First-principles data

shorted capacitor of tetragonal (P4mm) BaTiO3 (001) on SrO-ended SrRuO3(001) and under TiN(001), 17 cation planes thick, ending in TiO2, cubic perovskite SrRuO3 and rock-salt TiN strained to fit the film, abrupt single-domain model, polarized away from the top interface, reached by spontaneous reversal from the opposite polarity, at the interface that the polarization points toward | r²SCAN+rVV10 (remark: not checked against measurements; the top electrode is strained by up to 6.1%) | interfacial Ti–Sr contact density (Ti in the film, Sr in the electrode) 25.4 per nm² | shortest Ti(film)–Sr(electrode) distance 3.41 Å | average Ti(film)–Sr(electrode) bond length 3.41 Å | interfacial Ba–Sr contact density (Ba in the film, Sr in the electrode) 6.4 per nm² | shortest Ba(film)–Sr(electrode) distance 4.00 Å | average Ba(film)–Sr(electrode) bond length 4.00 Å
free-standing (100) slab of antipolar orthorhombic (Pbca) ZrO2 with 6 cation layers, indexing cell 10.1 Å × 5.3 Å × 5.1 Å, O-to-NH substitution density of 1 per 27 Å² per side | HSE06 on r²SCAN+rVV10 geometries (remark: not checked against measurements; the bare film is only metastable; sensitive to the arrangement of H) | ΔIP vs. bare film (bulk VBM reference, mean of both surfaces) -0.85 eV
bare Pt(111), reaction Hf(NMe2)4 → Hf(NMe2)3* + NMe2* (dissociative adsorption), 1.07 nm² cell | RPBE//r²SCAN+rVV10 (remark: r2SCAN+rVV10 missed its lab check on barriers; a higher saddle may lie on the way; crowded by its periodic images; its electronic state is in doubt; the saddle covers only a later part of the step; the saddle covers only part of the step) | ΔE‡_rev 0.08 eV
reaction NiCp2* → Ni(cyclo[CCHCHCHCH])(Cp)* + H* on Ni/Si-terminated NiSi(111) precovered with 3.9 I per nm², periodic surface cell of 1.54 square nanometres | harmonic transition-state theory on optB88-vdW//rev-vdW-DF2 (remark: the same calculation in rev-vdW-DF2 missed its lab check on clean surfaces' barriers; any barrier to entering the layer is left out; may be too fast, as any rise to the separated fragments isn't counted) | log10 γ (reaction probability per gas-phase collision with the surface, no blocking by the layer, 300 °C) -0.3
IrAl3 (space group P63/mmc), Na3As-type, uniaxial tension along [10-10], other stress components relaxed | DFT (r2SCAN) | bond distance r_Ir–Al (bond with the largest elongation, ε_tensile = 0%) 2.793 Å | bond distance r_Ir–Al (bond with the largest elongation, ε_tensile = 1%) 2.834 Å | bond distance r_Ir–Al (bond with the largest elongation, ε_tensile = 2.5%) 2.897 Å | bond distance r_Ir–Al (bond with the largest elongation, ε_tensile = 5%) 3.021 Å | bond distance r_Ir–Al (bond with the largest elongation, ε_tensile = 7.5%) 3.155 Å | bond distance r_Ir–Al (bond with the largest elongation, ε_tensile = 10%) 3.286 Å
gaseous As(NEtMe)2(OH), name: bis(ethylmethylamino)(hydroxy)arsine | binary-encounter-Bethe (BEB) theory on Hartree-Fock orbitals with an ωB97M-V threshold (remark: this method missed its lab check) | peak total electron-impact ionisation cross-section 25.2 Å²
pristine TiN(100), C atom (in CH3; bonded to 3 H, and to Ti of the surface) of the adsorbed product of the step AlMe3 → AlMe2* + Me*, 0.86 nm⁻² coverage | RPBE ΔSCF on r²SCAN+rVV10 geometries (remark: not checked against measurements; the program warned about the relaxation's electronic state; the product may have lower forms) | C 1s CLS (reference: C bonded to 3 H and Al in TMAl gas, WF of the adsorbate-free surface added) -3.75 eV
product complex of the gas-phase protonolysis Ti(CH3CH(CH3)O)4 + CH3OH → Ti(CH3CH(CH3)O)3(CH3O) + CH3CH(CH3)OH, calculated as a singlet | ωB97X-D3(BJ) | entropy change from the isolated reactants at 298 K and 1 bar -167.3 J/(mol K) | Hirshfeld charge of the first reactant fragment 0.04 e
gaseous Ni(O2CH)2, name: bis(formato)nickel | CCSD(T)//ωB97X-D3(BJ) (remark: not checked against measurements) | anion vertical detachment energy 2.42 eV
added Fe atom in a-SiN:H (H content 20 at.%), Fermi level in the centre of the gap | HSE06 on r²SCAN geometries (remark: not checked against measurements; the glass is a bond-switching model; no lower charge was tried; the guest binds to a flaw of the glass in some cells) | energetically favored charge state 0.00 e
wurtzite aluminium nitride (space group P63mc), pair made of a Ge-on-Al substitution and a Ge-on-Al substitution, charge -1, spin 1/2, about Cs symmetry, nucleus: Al with 4 N at 1.82 to 1.90 Å, 4.42 Å from the atom with the most spin, mean of 2 alike | DD-PBE0 on HSE06 geometries (remark: this charge is never the stable one) | quadrupole coupling constant C_Q(²⁷Al) -4.08 MHz | spin density integrated over the atom's Voronoi cell 0.001 electrons
rutile TiO2 (space group P42/mnm), Hg on Ti's site, net spin 0 μB at charge 0 and 1 μB at charge -1, in a metastable form at charge 0 | DD-r²SCAN (remark: one charge is never the lowest (negative U); depends on the cell's size; such barriers missed their lab check, and real ones can be far lower) | classical electron-capture energy barrier from the crossing of the configuration-coordinate curves, initial charge 0 0.64 eV | Marcus barrier for electron capture in charge state 0 0.80 eV